Calculated properties

Formula	System	Method	Remark	Shortest fluorine–hydrogen distance, from the molecule to the surface [Å]	Relative lengthening of the molecule's most elongated Mo-F bond upon adsorption [%]
Si0.5Ge0.5(100) surface in which each Si–Ge dimer has OH on Si and H on Ge, with the OH alternating between the two sides of the row	MoF6 adsorbed, 1.22 nm² periodic slab model	r²SCAN+rVV10	an electron probably moves on adsorption; one random arrangement of the alloy	1.75	6